DFT results

| Formula | Space group | Case | Theory | Remark | Average electron effective mass [m_0] |
|---|---|---|---|---|---|
| orthorhombic LiZnCl3 | Cmc21, #36 | ultrathin sheet, 1 monolayer | GLLB-SC | - | 0.59 |
| monoclinic Sr4AsPClBr | P2/m, #10 | - | PBEsol | doubtful | 0.42 |
| AgAuAl2O4 | C2/m | - | r²SCAN | - | 0.65 |
| monoclinic CrPS3Te | C2/m, #12 | - | LDA | - | 0.76 |
| BaSn2Te3 | P-1 | - | r²SCAN | doubtful | 0.17 |
| monoclinic Ir2SbAsS2 | P21, #4 | - | TASK | doubtful | 0.51 |
| rhombohedral MgMn2F6 | R-3, #148 | - | r²SCAN | - | 0.58 |
| orthorhombic Pb2SSe | Fmmm, #69 | - | PBEsol | doubtful: the gap is so narrow that the bands may be inverted | 0.12 |
| monoclinic SnGeSTe | Pm, #6 | ultrathin sheet, 1 monolayer | HISS | - | 0.21 |
| monoclinic Ba2As3P3 | Cm, #8 | - | mBEEF | - | 0.43 |
| CuAg3Cd2Ge2S4Se4 | C2 | - | TASK | - | 0.17 |
| CsScCdCl6 | P312 | - | r2SCAN+SOC | doubtful | 1.91 |